Computed values

Q: What does r2SCAN+rVV10 give for Pm-3m VRh3(100) on Cmc21 Bi2GeO5(100) (remark: this method failed a lab check: work of separation)?
A: The work of separation is 3.37 J/m².

Q: What does r2SCAN+rVV10 give for hexagonal NbN(10$\bar{1}$1) on top of orthorhombic HfTe$_{5}$(010)?
A: The work of separation is 1.61 J/m², the shortest distance across is 2.70 Å and the contact potential is -1.15 eV.